Calculated properties

Compound; Symmetry; Functional; Result
YZn2; Fd-3m; r2SCAN+rVV10; "density 6.56 g/cm³; energy above competing phases 66 meV/atom; cohesive energy 2.95 eV/atom; states at Fermi level 0.51 per eV per atom"
Ga₂Li₃; R-3m, rhombohedral; r2SCAN; "density 3.58 g/cm³; energy above competing phases -5 meV/atom; cohesive energy 2.44 eV/atom; states at Fermi level 0.18 per eV per atom"
CaMg8Zn3Te12; P1; r2SCAN+rVV10; "density 4.14 g/cm³; energy above competing phases 51 meV/atom; cohesive energy 3.09 eV/atom"
Ga₃Sr₄Si; Pmm2, orthorhombic; r2SCAN; "density 4.02 g/cm³; energy above competing phases 24 meV/atom; cohesive energy 3.05 eV/atom; states at Fermi level 0.71 per eV per atom"